According to PBEsol+DMFT, monoclinic K2Li2CuPdS4 in Cm has a largest lasting magnetic moment of any d shell in the paramagnetic regime of 0.066 Bohr magnetons, a highest instantaneous on-site magnetic moment of the d electrons of 0.787 Bohr magnetons and a quasiparticle mass renormalization of 1.044.
At the DFT-HSE06 level, monoclinic CePd2Al3In5 in Cm (biaxial ε_∥ = -1.5%, (100) plane) shows a calculated energy gap of 0.00 eV.
According to SevenNet-l3i5 (machine-learned potential), tetragonal VCr7 in I4/mmm has a bulk elastic modulus of 246 GPa.
According to TM, cubic Cd6TiO8 in Fm-3m has a heat of formation of -1.51 eV/atom.